Computed values

Task: estimate the LDA result for GeHfN₈Si₄ (No. 82) (remark: doubtful: it includes the strain energy of another functional's geometry).
Answer: enthalpy of mixing ΔH_mix from the I4̄2d end members GeSi₂N₄ and HfSi₂N₄ 78.78 meV/atom